DFT results

When the etch step (*Si)3SiF + HCl(g) → (*Si)2SiClF + *SiH (HCl breaking the Si-Si back bond) on Si(111) covered by 1 ML H (one per top Si atom) (A = 1.15 nm² per surface cell) is calculated with ωB97M-V//r2SCAN+rVV10 with a CCSD(T) cluster correction (remark: not checked against measurements), the adsorption energy E<sub>ads</sub> prior to reaction, with negative values for exothermic adsorption is -0.21 eV and the ΔE<sub>rxn</sub> (separated reactants → product) is -0.14 eV.